Al<sub>8</sub>IrLa<sub>2</sub> (P4/mmm)
functional: r²SCAN
interband ε<sub>2</sub> at 3 eV: 14
interband ε<sub>2</sub> at 5 eV: 8.0

Bi<sub>2</sub>Rb<sub>3</sub>SbTe<sub>6</sub> (C2/m)
functional: HSE06
theoretical direct gap E<sub>g</sub>^dir: 1.52 eV
theoretical band gap with SOC: 0.80 eV
theoretical E<sub>g</sub>^dir (with SOC): 0.97 eV